r2SCAN meta-GGA gives a (0 0 1)-oriented surface of La-Zn compound La3Zn2 (space group I4/mmm, No. 139) (slab thickness = 9.5 Å) an avg. NN distance r_NN of 3.161 Å, a slab thickness between the outermost nuclei of 6.902 Å and a shortest interatomic distance d_min of 3.129 Å. r2SCAN meta-GGA predicts that the (11-20) surface of InAl3PAs3 (space group P3m1) (6.1 Å film) has a computed E_g of 1.3 eV. r2SCAN meta-GGA predicts that a neutral Si vacancy (site 2 of 2) in NpSi3 (space group P4/mmm) (32-atom cell, Np-rich) (remark: doubtful) has an E_f of 0.1 eV. rVV10 gives a 2D form of chromium cobalt telluride (Cr3CoTe8) (space group C2/m, No. 12) (1L nanosheet) an average DOS within approximately ±0.2 eV of the Fermi level of 0.686 states/eV per atom, a DOS spin polarization near E_F of 41.00 % and a largest atomic spin magnetic moment of 2.701 μ_B. DFT-LDA predicts that Cu replacing Te in beta-GaTe (substituted fraction x = 1/16) has a computed energy separation between the highest filled and lowest empty states of 0.000 eV. HSE06 hybrid DFT predicts that the (001) surface of BiAsS3 (space group Pnma) (19.5 Å film) has a computed direct gap E_g,dir of 1.580 eV. r2SCAN meta-GGA gives a (1 1 0)-oriented surface of calcium vanadium oxide (Ca2V2O7) (space group C2/m, No. 12) (slab thickness = 16.7 Å) an ionization potential of 7.1 eV. SCAN+rVV10 gives a neutral H interstitial in Pt3Te8 (space group R-3) (33-atom cell, Te-rich) (remark: doubtful: it includes the strain energy of another functional's geometry) an E_f of 0.5 eV. r2SCAN meta-GGA gives Y substituting for La (site 2 of 2) in La6P5S (space group C2/m) (1 in 18) a ΔE_sub of 0.1 eV. DFT (PBEsol) predicts that the (100) surface of ThCr2Si2-type ErFe2Ge2 (space group I4/mmm) (5.9 Å film) (remark: doubtful) has a work function of 3.9 eV. r²SCAN+SOC gives the (010) surface of Gd2B3C2 (space group Cmmm) (6.8 Å film) an average DOS within approximately ±0.2 eV of the Fermi level of 0.320 states/eV per atom, a largest atomic spin magnetic moment of 6.804 μ_B and a maximum absolute local orbital moment of 0.009 μ_B. r2SCAN meta-GGA predicts that a (1 0 1)-oriented surface of Ta-Nb compound Ta5Nb2 (space group I4/mmm, No. 139) (slab thickness = 9.7 Å) has an average DOS within approximately ±0.2 eV of the Fermi level of 1.005 states/eV per atom. HSE06 hybrid DFT predicts that hafnium tungsten carbide (HfW2C2) (space group R-3m, No. 166) has an average DOS within approximately ±0.4 eV of the Fermi level of 0.348 states/eV per atom. DFT (PBEsol) gives the (101) surface of Y5AgIn4 (space group P4/mmm) (10.5 Å film) a work function of 3.7 eV. rVV10+U predicts that N replacing O (site 1 of 9) in O9 S2 U1 (space group P-1, No. 2) (substituted fraction x = 1/18) has a total magnetic moment per cell of 1.002 μ_B and a largest atomic spin magnetic moment of 0.500 μ_B. mBJ predicts that B1 O3 Tl1 (space group R-3c, No. 167) has a CBM effective mass of 0.41 m_e. DFT-LDA predicts that a neutral Te interstitial in La3Bi2Te (space group P-3m1) (24-atom cell) has an average DOS within approximately ±0.4 eV of the Fermi level of 0.411 states/eV per atom. DFT-LDA gives the (0 0 1) In1 Po1 Rb1 surface (space group Cmcm, No. 63) (slab thickness = 8.3 Å) a surface energy of 0.4 J/m^2. r2SCAN meta-GGA gives the (010) surface of MgHg2S3 (space group Imm2) (18.4 Å film) an E_vac − E_CBM of 5.0 eV. HSE12 predicts that the (100) surface of MgIrGe (space group P4/nmm) (8.2 Å film) has a computed E_g of 0.0 eV. r2SCAN meta-GGA predicts that rubidium lanthanum indium oxide (Rb2LaInO4) (space group P2/m, No. 10) has a computed E_g of 2.4 eV. r2SCAN meta-GGA predicts that a (0001)-oriented surface of Nb-V-Mo compound Nb2V3Mo2 (space group R-3m, No. 166) (slab thickness = 6.2 Å) has an average DOS within approximately ±0.2 eV of the Fermi level of 0.753 states/eV per atom, a DOS spin polarization near E_F of 5.96 % and a largest atomic spin magnetic moment of 2.400 μ_B. HSE06 hybrid DFT predicts that a neutral Hf interstitial in Hf3Ge (space group P1) (32-atom cell, Ge-rich) (remark: doubtful: it includes the strain energy of another functional's geometry) has an E_f of 5.3 eV. HISS predicts that a (1 1 0)-oriented surface of calcium gold germanide (Ca5Au4Ge) (space group P4/mmm, No. 123) (slab thickness = 7.5 Å) has an average DOS within approximately ±0.2 eV of the Fermi level of 0.430 states/eV per atom.